In₃Sb₂ (P-3m1, #164) / r2SCAN+rVV10 / Fermi-level DOS including spin-orbit effects 0.34 per eV per atom
PtNi₂Ge (P4/mmm, #123) / r²SCAN / Fermi-level DOS including spin-orbit effects 0.38 per eV per atom